Simulation summary

[r²SCAN+rVV10] orthorhombic Mg2(OH)3Cl (Pmn2_1): E_f = -2.0 eV/atom; vs expt.: (Mg(OH)2)3MgCl2 (phase not stated): formation enthalpy -3462.2 kJ/mol (298 K)
[DFT-r2SCAN] tetragonal Mn-Ir-Pt-Zn compound MnIrPtZn (P4mm): calculated density = 15.11 g/cm3, atomization energy per atom = 4.89 eV/atom, total density of states (TDOS) at E_F = 0.435 per eV per atom